First-principles data

Compound & Space group & Case & Functional & Remark & Result \\
\hline
saddle point for the gas-phase Ta(CH$_3$O)$_2$I$_3$ + CH$_3$OH → Ta(CH$_3$O)$_3$I$_2$ + HI protonolysis reaction & - & singlet-state reaction & ωB97X-D3(BJ) & - & unsigned imaginary frequency ν$_i$ 40 1/cm; Hirshfeld charge of the first reactant fragment -0.09 e \\
tetragonal rutile SnO$_2$ & - & Li in an interstitial position, in the q = +1 charge state & hybrid DFT (HSE06) & - & on-site force constant of Li along the softest direction 3.4 eV/Å²; on-site force constant of Li along the intermediate principal axis 11.8 eV/Å²; maximum principal value of the onsite force-constant tensor Φ$_{ii}$ of the lithium atom 11.8 eV/Å² \\
PtAl2 & Fm-3m & Ca migration by the vacancy mechanism, on Al's site, paired with a vacancy of Al & PBEsol on r²SCAN geometries & not checked against measurements & solute–vacancy binding energy (positive = attractive) 0.78 eV \\
water attack on cluster-modeled SiO$_2$ (Si(OH)$_2$F-OSiH$_3$) with Si-O bond rupture in aqueous solution & - & 1 extra explicit H2O, pure water, associative mechanism & PBE0-D3(BJ)/SMD//B3LYP-D4 & this method missed its lab check & Gibbs free energy of the reactant complex relative to the separated reactants at 25 °C 3.8 kJ/mol; Gibbs free energy of the first transition state (Si-O bond formation) relative to the separated reactants at 25 °C 42.6 kJ/mol; Gibbs free energy at 25 °C of adduct intermediate Int1 referenced to the infinitely separated reactants 39.1 kJ/mol; G(TS2, 2 H transfers) − G(separated reactants) at 25 °C 78.6 kJ/mol; Gibbs free energy change from the separated reactants to the product complex at 25 °C 20.8 kJ/mol \\
NH3 adsorbed on Mo(110) precovered with 1.1 PhMe per nm² & - & 1.75 nm² of surface per periodic cell & optB88-vdW//rev-vdW-DF2 & the same calculation in rev-vdW-DF2 missed its lab check on clean surfaces & E$_{ads}$ (negative if bound) -0.94 eV \\
amorphous Ga-Zn mixed oxide with a molar Ga-to-Zn ratio of 1:2 & - & O atom (bonded to 4 Zn; 3.67 Å from the defect) at an O vacancy (charge 0; the missing O was bonded to 4 Zn; nearest metals Zn at 1.4 Å, Zn at 1.4 Å, Zn at 1.7 Å, Zn at 3.1 Å and Zn at 3.4 Å) & DFT (r2SCAN) & not checked against measurements; a learned potential made the glass; with the core hole its sign may differ & initial-state O 1s core-level binding energy shift relative to the O average in the defect-free film 0.40 eV; ΔE$_B$(O 1s, initial state) with respect to the same site in the defect-free cell -0.12 eV \\
amorphous In-Zn mixed oxide with a molar In-to-Zn ratio of 1:2 & - & O atom (neighbours Zn at 1.96 Å (which has 4 O), Zn at 1.98 Å (4 O), In at 2.14 Å (5 O), In at 2.46 Å (5 O); 3.73 Å from the defect) at an O vacancy (charge +2; the missing O was bonded to 5 Zn; nearest metals Zn at 2.0 Å, Zn at 2.1 Å, Zn at 2.1 Å, Zn at 2.5 Å and Zn at 2.5 Å) & LAK with a full core hole on r²SCAN geometries & such values missed their lab check; a learned potential made the glass; includes a lasting rearrangement of the glass & defect-induced shift of the same atom's O K-edge onset -0.07 eV; O K-edge XAS spectral centroid relative to that of the same atom in the absence of the defect -0.24 eV \\
Pd$_2$Al$_3$ & P$\bar{3}$m1, No. 164 & substrate-free layer, 1.05 nm thick, parallel to the (11$\bar{2}$0) plane, 5-layer slab at 300 K, current in the [0001] direction & DFT (r2SCAN) & not checked against measurements & ballistic Landauer conductance per width 6.18 G₀/nm; G$_{ballistic}$/A 0.454 ×10¹⁵ S/m²; ballistic conductance per unit area relative to bulk 1.04; CRTA conductivity divided by the bulk value at identical τ 0.820 \\
Si$_{0.5}$Ge$_{0.5}$(100)-2×1 with 1 ML of H (one on every dimer atom) & - & surface Ge atom (bonded to H and 2 Ge, and to C of the adsorbate; 0.1 Å above the adsorbate-free surface's top heavy atom) beside reacted C2H2 (inserted into a surface Ge-Si bond), surface coverage 0.82 nm⁻² & r²SCAN on r²SCAN+rVV10 geometries & one random arrangement of the alloy; other products may be lower & ground-state Bader charge of Ge 0.68 e; Ge Bader charge (core-hole state, incl. hole charge) 0.47 e \\
reaction Ru(chd)(CO)3* → Ru(chd)(CO)2* + CO* on Ru/Si-terminated CsCl-type RuSi(110) & - & chd: 1,3-cyclohexadiene & rev-vdW-DF2 & this method missed its lab check & E$_a$ from the adsorbed reactant 0.29 eV; apparent activation barrier, referenced to the gas-phase reactant -1.55 eV \\
Zr diffusion along the coincidence interface of Ir(111) with O-terminated α-quartz SiO2(0001) & - & matched at 13:4 surface cells, rotated by 13.9°, SiO2 strained by -0.4% and -0.4% & DFT (r2SCAN) & this method missed its lab check; an idealized interface & energy penalty for substitutional occupancy by Zr relative to its most stable state there 0.00 eV; energy of the Zr–vacancy complex on Ir sites above the most stable Zr configuration there 0.05 eV \\
amorphous In-Ga mixed oxide with a molar In-to-Ga ratio of 1:2 & - & O atom (neighbours Ga at 1.78 Å (which has 4 O), In at 2.14 Å (4 O), In at 2.16 Å (6 O); 2.72 Å from the defect) at an O vacancy holding one H (charge -1; as H on metal; the missing O was bonded to 3 Ga; nearest metals Ga at 1.6 Å, In at 2.2 Å, Ga at 2.3 Å, Ga at 2.9 Å and Ga at 3.4 Å) & LAK on r²SCAN geometries & such values missed their lab check; a learned potential made the glass; metals trap two of the electrons, and in HSE06 such forms are almost never as stable as charge +1 & nuclear quadrupole coupling constant C_Q of ¹⁷O 4.02 MHz; quadrupole asymmetry parameter η 0.87 \\
the intermediate in the aqueous cleavage of the Si-N bond of Si(OH)3-NH2 (a cluster model of silicon nitride) by OH⁻ & - & 6 further explicit waters, etchant at 1 mol/L, associative path; at this point: adduct & ωB97M-V/SMD//B3LYP-D4 & - & Si-N WBO (bond to leaving group) 0.36; IAO atomic charge at the Si centre 1.82 e; IAO partial charge of the leaving nitrogen atom -0.76 e \\
missing arsenic atom near the interface of Al$_{0.25}$Ga$_{0.75}$As coherently grown on GaAs(001) & - & 6.4 Å deep in GaAs, measured from interface 1, 4-fold coordinated by Ga & TASK & one site in one model; the defect moves or rebonds away from this site; not converged with the cell's size; the same calculation in HSE06 missed its lab check & E$_t$ − E$_v$ (-1/-3), GaAs 0.79 eV \\
zinc-blende GaAs & F-43m & As on Ga's site next to Se on As's site, charge +1, atom: As with 3 As at 2.49 Å and 1 Se at 3.02 Å, part of the defect & HSE06 ΔSCF on r²SCAN geometries & such values missed their lab check; one k-point can split like atoms by about 0.3 eV & As 3d core-level binding energy shift from the defect-free crystal 1.16 eV \\
an extra Ge atom in organosilicate glass (SiCOH) with one methyl group to each Si & - & mean over cells' lowest sites & DD-PBE0 on r²SCAN geometries & not checked against measurements; the glass is a bond-switching model & (2+/0) level relative to the valence band maximum 3.71 eV \\
a free-standing (101) film of 6 cation layers cut from tetragonal (P42/nmc) ZrO2 & - & indexed on a 3.6 × 3.6 × 5.2 Å cell, bare, doped with 2 Gd for Zr and 1 O vacancy per 45 Å² cell, dopants in the middle layers & r²SCAN+rVV10 & not checked against measurements; the doped film is only metastable & mean Δ bond vector, doped vs undoped, cation layer 1 from the surface, symmetrized over both faces 0.14 Å; mean Δ bond vector, doped vs undoped, cation layer 2 from the surface, symmetrized over both faces 0.14 Å; mean Δ bond vector, doped vs undoped, cation layer 3 from the surface, symmetrized over both faces 0.36 Å \\
single Al adatom at a B-type step on Al(111) with 50% Zn in the edge row, at every other site & - & - & r²SCAN+rVV10 & the adatom is metastable, as it's lower once it enters or rearranges the surface; the added element's arrangement is assumed & shortest distance to an Zn atom at the bottom of the step 2.67 Å; magnitude of the Hirshfeld spin moment at the step's foot 0.00 μ_B \\
clean (0001) surface of cobalt & - & surface Co atom (bonded to 9 Co, and to Cl of the adsorbate; level with the adsorbate-free surface's top heavy atom; one of 6 alike) beside reacted GaCl3 (split into ClGa (on Co) and 2 × Cl (on Co)), surface coverage 1.19 nm⁻² & RPBE ΔSCF on r²SCAN+rVV10 geometries & its lab check passed, but had no case like this; other products may be lower; about the mean of a spin-split line & ΔBE(Co 2p3/2) vs. the substrate peak -0.24 eV \\
bare θ-TaN(0001), ending in Ta & - & etch step CH3Cl(g) → CH3 (on 3 Ta) + Cl (on 3 Ta) (CH3Cl breaking its C-Cl bond), 0.89 nm² cell & r²SCAN+rVV10 & the surface is metastable, as it has a lower form & Bader charge of the reacting Ta at the TS 0.97 e; Bader charge of the reacting C at the TS -0.09 e; Bader charge of the reacting Cl at the TS -0.60 e \\
WSSe bilayer sliding from AbA BcB to AbA CaC stacking, lower layer Se-W-S and upper layer S-W-Se from the bottom & - & vertical pressure P$_z$ = 2 GPa, site labels in bottom-up order, uppercase anions & r²SCAN+rVV10 & this method missed its lab check & width of a shear stacking boundary according to the Frenkel-Kontorova model 3.28 nm \\
hydroxylated (0001) surface of hexagonal La$_2$O$_3$ with 10.0 OH groups per nm² & - & Cl atom (bonded to Mo, and to La of the surface; accepting 2 H bonds from O) of intact adsorbed MoO2Cl2, surface coverage 0.83 nm⁻² & PBEsol ΔSCF on r²SCAN+rVV10 geometries & its lab check passed, but had no case like this; one of several forms of this termination; the surface is metastable, as it has a lower form; partly dissociated, with a bond stretched by over 18%; a bond of the surface opens; a little less sure, as it converged slowly & Cl 2p3/2 core-level binding energy (CLBE, from the surface's pre-adsorption vacuum level, aligned to one measured peak) 201.90 eV \\
α-quartz SiO2 & P3221 & Ga on Si's site next to N on O's site, in its lowest form at each charge & hybrid DFT (HSE06) & the supercell may bias an open shell's anisotropy; not checked against measurements & lowest eigenvalue of the elastic dipole tensor in charge state -1, with the Fermi level at the VBM (positive for lattice expansion) 0.4 eV; middle eigenvalue of the elastic dipole tensor, charge state -1, E$_F$ at the valence band maximum (positive for lattice expansion) 1.4 eV; P$_{max}$(q = -1, E$_F$ = E$_{VBM}$), largest eigenvalue of the elastic dipole tensor (positive = expansion) 5.4 eV \\
aqueous conversion of [Sr(NH2OH)(OH)(H2O)6]⁺ (dodecahedral, singlet, ligand bound by 1 amine N, protonated at O on N) to [Sr(NH2O)(H2O)6]⁺ (capped octahedral, singlet, ligand bound by 1 O on N) & - & balanced by liquid water; ligand, in any protonation state: hydroxylamine & r²SCAN-D4/SMD//B3LYP-D4 with no outer waters & not checked against measurements & standard-state Gibbs free energy change (25 °C) 15.1 kJ/mol \\
rutile (TiO$_2$) & - & Tc substituting for Ti, charge +1, spin 1, about C2 symmetry, nucleus: Ti with 6 O at 1.88 to 2.03 Å, 3.01 Å from the atom with the most spin, mean of 2 alike & hybrid DFT (HSE06) & not checked against measurements & C$_Q$(⁴⁷Ti) -18.6 MHz; η 0.10 \\
P substituting for Al at the coincidence interface of Al$_3$Sc(111) with N-terminated WC-type TaN(0001) & - & one impurity atom per 0.87 nm², near-coincidence match of 1:4 surface cells, in-plane rotation 0°, misfit accommodated by straining TaN -1.6% and -1.6% & RPBE & not checked against measurements; an idealized interface, with no sites tried inside the TaN & segregation energy at the most stable site, relative to a substitutional site in bulk Al$_3$Sc (negative = favorable segregation) -0.20 eV \\
defect complex of C_O and H near the interface of amorphous Al$_2$O$_3$ on amorphous InGaZnO$_4$ & - & 6.3 Å from interface 2 on the amorphous InGaZnO$_4$ side & hybrid DFT (HSE06) & one site in one model; its depth differs with its charge & total spin magnetization in charge state +1 0.00 μ_B \\
Ru(chd)(CO)3 adsorbed on Al-terminated RuAl(100) precovered with 1.2 chd per nm² & - & 1.61 nm² cell, chd: 1,3-cyclohexadiene & rev-vdW-DF2 & - & nearest-neighbour C_ads–Al_surf distance 2.06 Å; nearest-neighbour O_ads–Al_surf distance 1.93 Å; maximum Ru-C bond length within the adsorbate 2.25 Å; longest C–C bond in the adsorbed species 1.53 Å; maximum C-O bond length within the adsorbate 1.29 Å \\
amorphous In-Ga mixed oxide with a molar In-to-Ga ratio of 3:1 & - & In atom (bonded to 5 O; 3.41 Å from the defect) at interstitial H (charge -1; as a hydroxyl; nearest metals Ga at 2.3 Å, In at 2.4 Å, Ga at 2.6 Å, In at 2.6 Å and In at 3.4 Å) & DFT (r2SCAN) & not checked against measurements; a learned potential made the glass; it may ionize in a larger cell; metals trap two of the electrons, and in HSE06 such forms are almost never as stable as charge +1; without the cell's charged background, about 0.2 eV higher per unit of positive charge; with the core hole its sign may differ & initial-state In 1s core-level binding energy shift relative to the In average in the defect-free film -0.03 eV; ΔE$_B$(In 1s, initial state) with respect to the same site in the defect-free cell -0.28 eV \\
aqueous [Cu(C$_6$H$_5$O$_3$)(H$_2$O)$_2$] complex & - & tetrahedral, singlet, ligand bound by 1 carbonyl O and 1 phenolic O; ligand, in any protonation state: maltolate & ωB97M-V/SMD//B3LYP-D4 with 12 explicit outer waters & - & combined IAO charge of all outer-sphere H2O molecules -0.14 e \\
cubic In$_2$O$_3$ & - & In-vacancy-assisted migration of In-site Sc, path: the lowest for long-range travel, charge -3 & DFT (PBEsol) & a rival form or path lies close; not checked against measurements & lowest principal value of the migration dipole tensor, P$_{saddle}$ − ⟨P$_{ground}$⟩ with the ground state averaged over its orientations (positive when it dilates the lattice) -3.8 eV; ΔP$_2$ (ΔP$_1$ ≤ ΔP$_2$ ≤ ΔP$_3$), principal values of the saddle-point elastic dipole minus the orientation-averaged ground-state dipole, positive = expansive 0.6 eV; largest principal value of the saddle-point elastic dipole tensor relative to the orientationally averaged ground-state dipole tensor (positive for lattice expansion) 8.0 eV \\
vacancy on the Si sublattice near the nitrided SiO$_2$/4H-SiC interface on the polar faces & - & 3.2 Å into the 4H-SiC from interface 1, the Si face, (0001), of 4H-SiC against nitrided SiO2, at a site bonded to 4 C, Fermi level at the VBM of 4H-SiC, against Si & DFT (r2SCAN) & one site in one model; the defect moves or rebonds away from this site; its rebonding leaves an atom further out short of a bond; not checked against measurements & formation energy (q = +2) 4.76 eV; formation energy (q = +1) 5.40 eV \\